First-principles data

formula & space group & case & method & remark & result \\
\hline
Ca4Al6O13(110) surface & No. 217 & - & r2SCAN+rVV10 & may be polar & surface energy 1.74 J/m2 \\
Cd31Be8RuTe40 & P1 & - & r2SCAN+rVV10 & - & density 5.76 g/cm³; energy above competing phases 46 meV/atom; cohesive energy 2.70 eV/atom; states at Fermi level 0.00 per eV per atom \\
WSi15N32 & No. 148 & - & r2SCAN & the magnetic order is undecided & largest atomic moment 0.89 μB; magnetisation 0.06 T; lead of parallel spins over the best other order 0.0 meV per magnetic atom \\
Sn8Ge(SCN)7NSF8 & No. 8 & - & HSE06+D3 & - & magnetic moment 0.00 μB/atom \\
TiPdAu2 & Pmmn & (010) surface & r2SCAN & - & surface energy 1.54 J/m2 \\
chalcopyrite-type AgFeS2 & - & - & r2SCAN & - & magnetic moment 0.00 μB/atom \\
ZrPtSi(210) surface & No. 62 & - & BEEF-vdW, on RPBE's structures & - & adsorption energy of O by BEEF-vdW -1.92 eV; adsorption energy of OOH by BEEF-vdW 1.88 eV; adsorption energy of O less that of OOH by BEEF-vdW -3.81 eV \\
Mg3ZnS4 & No. 31 & neutral missing sulfur atom, under sulfur-rich conditions & r2SCAN & - & formation energy 4.37 eV \\
Au8(AsO4)7(PO4) & No. 5 & - & r2SCAN, under hydrostatic pressure & - & bulk modulus under hydrostatic pressure 21 GPa \\
Sc5Tl4 & P63/mcm & - & r2SCAN & - & volume 23.3 Å³/atom \\
Ca3MoO6(001) surface & No. 14 & against: SiC & HSE06, as a correction to r2SCAN & from the mean of two faces 0.9 eV apart; about 0.8 eV more on a face of like energy & ionisation energy by HSE06 6.50 eV; electron affinity by HSE06 2.70 eV \\
Pt6CuSn(111) surface & No. 225 & - & RPA, on RPBE's structures & - & adsorption energy of H in the RPA -0.55 eV; adsorption energy of CO in the RPA -1.49 eV; adsorption energy of H less that of CO in the RPA 0.95 eV \\
CsGaS2-mC16 & C2/c & (010) surface & band alignment in G0W0 (on r2SCAN's bands) & - & ionisation energy by G0W0 6.23 eV; electron affinity by G0W0 at the most stable face 1.02 eV \\
LiMgPdSb & F-43m & - & r2SCAN & - & volume 17.8 Å³/atom \\
MgPd6Cu2 & No. 136 & - & r2SCAN & - & surface energy of the lowest termination of the easiest face 1.47 J/m² \\
YRhO3 & Pnma & (121) surface & PBEsol & - & ionization potential 4.93 eV \\
pyrochlore Mn2In2O7 & - & - & r2SCAN+U & - & volume 10.5 Å³/atom \\
Mg8Sn7SiAs16 & No. 82 & - & HSEsol & - & computed band gap 1.40 eV \\
Mn2Ni & Pnma & (012) surface & r2SCAN & - & work function 4.30 eV \\
CaPd2Cu(116) surface & No. 139 & - & r2SCAN & - & work function 3.27 eV \\
CaCuZn3 & No. 63 & - & r2SCAN+rVV10 & - & formation energy -0.19 eV/atom \\
Sr3Ga2 & C2/m & - & r2SCAN+rVV10 & - & density 3.85 g/cm³; energy above competing phases 44 meV/atom; cohesive energy 2.75 eV/atom; states at Fermi level 0.73 per eV per atom \\
Ba2V2O7 & No. 2 & - & HSE06 & - & formation energy -2.91 eV/atom \\
BaPt5 & P6/mmm & (30-31) surface & r2SCAN & - & work function 4.18 eV \\